Compound & Symmetry & Case & Theory & Ionization potential [eV] & experiment \\
\hline
rock-salt GaN & Fm$\bar{3}$m & (0 0 1) face, 12.8 Å thin film & WC & 4.80 & GaN (P63mc): ionisation energy 7.5 eV (p-type; sum of electron affinity and band gap) \\
InSb-I & - & (1 1 0) face, 4.7 Å thin film & HSEsol & 5.28 & ionisation energy 4.77 eV (single crystal, (110) face, 300 K, p-type, 5e14 cm-3, photoelectric emission) \\
Ge$_5$C & I$\bar{4}$m2 & (1 0 0) face, H-capped slab of thickness 5.6 Å & GGA-PBEsol & 3.95 & - \\
SnSi$_3$ & R3m & (11$\bar{2}$0) face, H-capped slab of thickness 4.0 Å & HSE06@PBE & 5.43 & - \\
C$_2$Si & P3m1 & (11$\bar{2}$0) face, 5.9 Å thin film & GGA-PBE & 5.07 & - \\
Sc2O3 & C2/m & (100) surface, 5.6 Å film & PW91 & 6.40 & - \\
CsAsF$_6$ & R$\bar{3}$ & (11$\bar{2}$0) face, 7.4 Å thin film & r2SCAN meta-GGA & 9.75 & - \\
TiO$_2$ & Pnma & (0 1 0) face, 5.7 Å thin film & RPBE & 7.68 & TiO2 (anatase, I41/amd): ionisation energy 7.3 eV (valence band maximum relative to vacuum) \\